* gas-phase dissociation Mg(tBu)2 → Mg(tBu) + tBu: B2GP-PLYP-D3(BJ)//ωB97X-D3(BJ) (remark: not checked against measurements) bond strength (BDE, 0 K) 1.90 eV
* C (carbon) (Fd-3m), C-site V at the (111) ISF, charge q = +1, vs. the same site in the bulk crystal: PBEsol on rescaled r2SCAN geometries (VASP) (remark: not checked against measurements; a lower structure may be missing) segregation energy in a hexagonally stacked layer 0.3 Å from the fault centre -0.455 eV, segregation energy in a hexagonally stacked layer 1.8 Å from the fault centre 0.329 eV